Task: estimate the r2SCAN result for TiNbPdCu (space group P4mm) (remark: metallic, and in good metals electrons carry most of the heat).
Answer: B/G 2.97, longitudinal wave velocity 5.48 km/s, shear wave velocity 2.64 km/s, mean sound velocity vm 2.97 km/s, Debye characteristic temperature 356 K and minimum lattice thermal conductivity 0.97 W/(m K)

Task: estimate the r2SCAN result for Th6Mn23 (space group Fm-3m) (remark: metallic, and in good metals electrons carry most of the heat).
Answer: B/G 1.30, longitudinal wave velocity 4.07 km/s, shear wave velocity 2.51 km/s, mean sound velocity vm 2.77 km/s, Debye characteristic temperature 313 K and minimum lattice thermal conductivity 0.73 W/(m K)

Q: What does r²SCAN+rVV10 give for Y5CoSb2 (space group Pnma) (remark: metallic, and in good metals electrons carry most of the heat)?
A: The B/G is 1.66, the longitudinal wave velocity is 4.44 km/s, the shear wave velocity is 2.57 km/s, the mean sound velocity vm is 2.85 km/s, the Debye characteristic temperature is 285 K and the minimum lattice thermal conductivity is 0.60 W/(m K).

Task: estimate the r2SCAN result for Mn2Sn (space group P6_3/mmc) (remark: metallic, and in good metals electrons carry most of the heat).
Answer: B/G 2.29, longitudinal wave velocity 3.91 km/s, shear wave velocity 2.06 km/s, mean sound velocity vm 2.30 km/s, Debye characteristic temperature 262 K and minimum lattice thermal conductivity 0.66 W/(m K)